Computed values

- BaIrO2 in Cmcm, -1% biaxial strain in the (010) plane: HSE06 density of states within about 0.2 eV of the Fermi level 0.345 states/eV per atom, energy relative to the unstrained cell 1.935 meV/atom, mean in-plane stress, positive in tension -1.876 GPa
- AlNi$_{5}$ in P4/mmm: LDA (VWN) density of states within about 0.2 eV of the Fermi level 1.268 states/eV per atom, spin polarisation near the Fermi level -29.61 %, largest spin moment on one atom 0.441 μB
- A15 Cr$_{3}$Rh in Pm-3n, (001) in-plane biaxial strain of -1%: HISS density of states within about 0.2 eV of the Fermi level 0.711 states/eV per atom, energy relative to the unstrained cell 4.700 meV/atom, mean in-plane stress, positive in tension -6.366 GPa
- B2 cobalt monosilicide, uniaxial [111] strain of -0.5%: PBEsol+SOC density of states within about 0.2 eV of the Fermi level 0.900 states/eV per atom, largest spin moment on one atom 0.471 μB, largest orbital moment on one atom, in size 0.012 μB
- Ba2IrN6 in Fm-3m, on the lattice of Ba2IrO6: MS-PBEl density of states within about 0.2 eV of the Fermi level 1.314 states/eV per atom
- MgPtRhSc in F-43m: HSE06 density of states within about 0.2 eV of the Fermi level 0.338 states/eV per atom, mean Fermi velocity 4.373 10⁵ m/s, shear modulus (Hill average) 43.02 GPa, Young's modulus (Hill average) 117.3 GPa, elastic constant C11 167.4 GPa, elastic constant C12 130.2 GPa
- Ba3CoC4 in C2/m: optB86b-vdW density of states within about 0.2 eV of the Fermi level 0.434 states/eV per atom
- Ir$_{4}$Ti$_{3}$ in I4/mmm: rMS-RPBEl density of states within about 0.2 eV of the Fermi level 0.959 states/eV per atom
- Ni$_{4}$W in I4/m, uniaxial [110] strain of -1.2%: LDA density of states within about 0.2 eV of the Fermi level 0.930 states/eV per atom
- indium bismuthide in P-6m2, uniaxial [0001] strain of +1%: TM (remark: doubtful: it relaxed to a cell whose proportions differ from the given one's by over 8%) density of states within about 0.2 eV of the Fermi level 0.530 states/eV per atom, mean Fermi velocity 10.88 10⁵ m/s, energy relative to the unstrained cell 0.563 meV/atom, uniaxial stress, positive in tension 0.630 GPa
- As$_{2}$Hf$_{6}$Mn in P-62m: PBEsol density of states within about 0.2 eV of the Fermi level 0.821 states/eV per atom, spin polarisation near the Fermi level 7.29 %, largest spin moment on one atom 0.811 μB
- CdCu$_{2}$Sc$_{4}$Zn in R-3m, (0001) in-plane biaxial strain of +1.5%: HSEsol+SOC density of states within about 0.2 eV of the Fermi level 0.566 states/eV per atom, energy relative to the unstrained cell 4.934 meV/atom, mean in-plane stress, positive in tension 2.771 GPa
- FePb in P6/mmm, parallel magnetic moments: PBEsol+SOC density of states within about 0.2 eV of the Fermi level 0.809 states/eV per atom, largest spin moment on one atom 2.280 μB, largest orbital moment on one atom, in size 0.087 μB
- manganese diboride in P6/mmm, using the NbB$_{2}$ cell parameters: r²SCAN+SOC density of states within about 0.2 eV of the Fermi level 0.470 states/eV per atom, largest spin moment on one atom 3.535 μB, largest orbital moment on one atom, in size 0.005 μB [measured: unstrained MnB2 (P6/mmm): ordered moment 2.6 μB (for Mn, 77 K)]
- BrMgO$_{6}$Tl in P312: SCAN density of states within about 0.2 eV of the Fermi level 0.455 states/eV per atom
- WMo5N3 in P3m1, +1% biaxial strain in the (0001) plane: r²SCAN density of states within about 0.2 eV of the Fermi level 0.545 states/eV per atom, energy relative to the unstrained cell 4.106 meV/atom, mean in-plane stress, positive in tension 5.553 GPa
- MnNiZr$_{6}$ in I4/mmm: r²SCAN density of states within about 0.2 eV of the Fermi level 1.154 states/eV per atom
- Pd$_{2}$Pt$_{7}$ in P-62m: WC density of states within about 0.2 eV of the Fermi level 1.863 states/eV per atom
- FeLuNTi$_{2}$ in P4/mmm, under an applied pressure of 3 GPa: PBEsol density of states within about 0.2 eV of the Fermi level 1.075 states/eV per atom, spin polarisation near the Fermi level -2.54 %, largest spin moment on one atom 2.183 μB
- YIr2GeP in I4mm: r²SCAN+rVV10 density of states within about 0.2 eV of the Fermi level 0.331 states/eV per atom
- Au$_{7}$Ni$_{2}$ in P-31m, uniaxial [1-100] strain of -0.5%: HSE06 density of states within about 0.2 eV of the Fermi level 0.386 states/eV per atom, energy relative to the unstrained cell 0.150 meV/atom, uniaxial stress, positive in tension -0.543 GPa
- Pb$_{2}$SeTe$_{4}$Zn$_{3}$ in Immm, using the Pb$_{2}$Cd$_{3}$SeTe$_{4}$ cell parameters: r²SCAN density of states within about 0.2 eV of the Fermi level 0.150 states/eV per atom
- C11b PdTi$_{2}$, +0.75% [100]/[001] shear strain: LDA (VWN) density of states within about 0.2 eV of the Fermi level 0.658 states/eV per atom, mean Fermi velocity 4.047 10⁵ m/s
- V8W in I4/mmm: vdW-DF3-opt1 density of states within about 0.2 eV of the Fermi level 1.509 states/eV per atom
- L12 InNi$_{3}$, +1.5% [001]/[110] shear strain: r²SCAN density of states within about 0.2 eV of the Fermi level 0.690 states/eV per atom, mean Fermi velocity 2.971 10⁵ m/s, spin polarisation near the Fermi level -64.14 %, largest spin moment on one atom 0.355 μB, energy relative to the unstrained cell 1.004 meV/atom, shear stress 1.678 GPa
- HfIrSi$_{5}$ in P4/mmm, using the HfIrGa$_{5}$ cell parameters: WC density of states within about 0.2 eV of the Fermi level 0.661 states/eV per atom
- VRh3 in Pm-3m, +0.8% biaxial strain in the (001) plane: r²SCAN+rVV10 (remark: doubtful: the average over energy may be far from the value at the Fermi level itself, and can even change the other way) density of states within about 0.2 eV of the Fermi level 0.558 states/eV per atom
- Ir$_{2}$NiSn in P4/mmm: PBEsol density of states within about 0.2 eV of the Fermi level 0.870 states/eV per atom, mean Fermi velocity 3.221 10⁵ m/s, shear modulus (Hill average) 108.2 GPa, Young's modulus (Hill average) 284.4 GPa, elastic constant C11 382.3 GPa, elastic constant C12 171.7 GPa
- 2H-tantalum disulfide, (0001) biaxial strain, ε$_{∥}$ = +1%, ε$_{⊥}$ = 0: r²SCAN+D3(BJ) density of states within about 0.2 eV of the Fermi level 0.787 states/eV per atom, energy relative to the unstrained cell 3.452 meV/atom, mean in-plane stress, positive in tension 2.703 GPa
- MnN2Se2 in P-3m1: vdW-DF-cx density of states within about 0.2 eV of the Fermi level 0.247 states/eV per atom, spin polarisation near the Fermi level -45.27 %, largest spin moment on one atom 2.976 μB
- AlRu$_{7}$ in Fm-3m: optB86b-vdW (remark: doubtful) density of states within about 0.2 eV of the Fermi level 1.171 states/eV per atom
- B$_{2}$Bi$_{5}$Ga$_{2}$In in R3m, using the InGa$_{2}$B$_{2}$Sb$_{5}$ cell parameters: PBEsol density of states within about 0.2 eV of the Fermi level 0.194 states/eV per atom